First-principles data

compound; case; functional; pre-recoil average Bader net charge of the fluorine atoms bonded to it [e]; pre-recoil average Bader net charge of the molybdenum atoms bonded to it [e]; pre-recoil average Bader net charge of the sulfur atoms bonded to it [e]
single-layer MoS2 in which S has been replaced by F at a density of 2.9 per square nanometre; recoil ejection of MoF from the surface, collective outward-normal kick to MoF including bridging ligands, 3 Mo-S, 2 Mo-F and 1 F-Mo surface bonds, Mo 1.51 Å below the highest atom, 1.40 nm² cell, 0 K; r²SCAN; -0.67; 1.20; -0.59